Calculated properties

Crystal  Space group  Case  Functional  Remark  Result
MoW2  No. 12  (100) surface, slab thickness = 19.1 Å  PBE  -  density of states within about 0.2 eV of the Fermi level 0.748 states/eV per atom
Fe2CoNi  Cmcm  (001) surface, 6.2 Å film  PBEsol  -  density of states within about 0.2 eV of the Fermi level 0.928 states/eV per atom; spin polarisation near the Fermi level -62.01 %; largest spin moment on one atom 2.924 μB
CoIrGeSi  No. 4  (100) surface, slab thickness = 9.2 Å  r²SCAN  -  density of states within about 0.2 eV of the Fermi level 0.688 states/eV per atom
D023 Al3Zr  No. 139  (100) surface, slab thickness = 10.0 Å  PBE  -  density of states within about 0.2 eV of the Fermi level 0.431 states/eV per atom
WTaN2  No. 156  (11-20) surface, slab thickness = 4.5 Å  r²SCAN  -  density of states within about 0.2 eV of the Fermi level 0.321 states/eV per atom
WGeSi  No. 107  (110) surface, slab thickness = 9.2 Å  rev-vdW-DF2  -  density of states within about 0.2 eV of the Fermi level 0.612 states/eV per atom
L10 PtFe  No. 123  (110) surface, slab thickness = 11.4 Å  WC  -  density of states within about 0.2 eV of the Fermi level 0.872 states/eV per atom; largest spin moment on one atom 3.167 μB
CuCoRu2  No. 47  (110) surface, slab thickness = 4.2 Å  PBEsol  doubtful  density of states within about 0.2 eV of the Fermi level 1.334 states/eV per atom
rock-salt TiN  Fm-3m  -  PBE  -  density of states within about 0.2 eV of the Fermi level 0.408 states/eV per atom; mean Fermi velocity 7.228 10⁵ m/s
HfTaNbC3  Imm2  (010) surface, 6.7 Å film  PBEsol  -  density of states within about 0.2 eV of the Fermi level 0.278 states/eV per atom
rocksalt SnAs  No. 225  -  PBE  doubtful  density of states within about 0.2 eV of the Fermi level 0.332 states/eV per atom
HfZrS2Te2  Pm  sheet, 1 layer  LDA  doubtful  density of states within about 0.2 eV of the Fermi level 0.217 states/eV per atom
CsCl-type PdMg  -  -  PBE  -  density of states within about 0.2 eV of the Fermi level 0.458 states/eV per atom
WP2  C2/m  -  r²SCAN  -  density of states within about 0.2 eV of the Fermi level 0.269 states/eV per atom
ordered NbAs0.5P0.5  No. 44  (010) surface, slab thickness = 5.1 Å  PBE  -  density of states within about 0.2 eV of the Fermi level 0.930 states/eV per atom
hexagonal Laves phase Os2Sc  -  (10-10) surface, slab thickness = 4.5 Å  r²SCAN  -  density of states within about 0.2 eV of the Fermi level 1.302 states/eV per atom
fcc Ni  -  (001) surface, slab thickness = 8.7 Å  LDA  -  density of states within about 0.2 eV of the Fermi level 1.739 states/eV per atom; spin polarisation near the Fermi level -78.14 %; largest spin moment on one atom 0.729 μB
SnMn3  No. 194  (0001) surface, slab thickness = 6.5 Å  r²SCAN  -  density of states within about 0.2 eV of the Fermi level 0.834 states/eV per atom; spin polarisation near the Fermi level -40.55 %; largest spin moment on one atom 3.819 μB
Ag  No. 166  (0001) surface, slab thickness = 7.0 Å  PBEsol  doubtful  density of states within about 0.2 eV of the Fermi level 0.308 states/eV per atom
ordered W0.5Mo0.5Ge0.5Si1.5  No. 38  -  PBE  doubtful  density of states within about 0.2 eV of the Fermi level 0.108 states/eV per atom
ordered Ta0.5Nb0.5C  No. 166  -  PBE  -  density of states within about 0.2 eV of the Fermi level 0.350 states/eV per atom; mean Fermi velocity 7.311 10⁵ m/s
TiP-type HfP  P63/mmc  (11-20) surface, 3.6 Å film  r²SCAN  -  density of states within about 0.2 eV of the Fermi level 0.398 states/eV per atom
SrCdSi3  I4mm  (100) surface, 4.6 Å film  r2SCAN+D4  doubtful  density of states within about 0.2 eV of the Fermi level 0.370 states/eV per atom
HfTa2C3  Immm  (001) surface, 14.4 Å film  r²SCAN  -  density of states within about 0.2 eV of the Fermi level 0.276 states/eV per atom
RuO2  No. 141  (110) surface, slab thickness = 5.4 Å  PW91  -  density of states within about 0.2 eV of the Fermi level 1.091 states/eV per atom
Lu2PBi  R-3m  (11-20) surface, 8.0 Å film  PBE  -  density of states within about 0.2 eV of the Fermi level 0.289 states/eV per atom
FeI2  P-3m1  sheet, 3 layers  r²SCAN  not the ground state  density of states within about 0.2 eV of the Fermi level 0.891 states/eV per atom; spin polarisation near the Fermi level -100 %; largest spin moment on one atom 3.505 μB
Si2CGe  R3m  -  PBE  -  density of states within about 0.2 eV of the Fermi level 0.126 states/eV per atom
NbVC2  No. 187  (11-20) surface, slab thickness = 9.1 Å  r²SCAN  -  density of states within about 0.2 eV of the Fermi level 0.591 states/eV per atom
NiRu  No. 166  (10-10) surface, slab thickness = 6.0 Å  r²SCAN  -  density of states within about 0.2 eV of the Fermi level 1.613 states/eV per atom
L12 Au3Ni  No. 221  -  PBEsol  doubtful  density of states within about 0.2 eV of the Fermi level 0.614 states/eV per atom; mean Fermi velocity 5.200 10⁵ m/s
NiPd2RuGe2  No. 115  -  r²SCAN  -  density of states within about 0.2 eV of the Fermi level 0.712 states/eV per atom